Simulation summary

DFT-PBEsol run on CaGa4O7 (C2/c), Se substituting for O (site 1 of 4), 1 in 14 finished: calculated widest gap near the Fermi level = 1.310 eV, calculated gap between filled and empty levels = 1.310 eV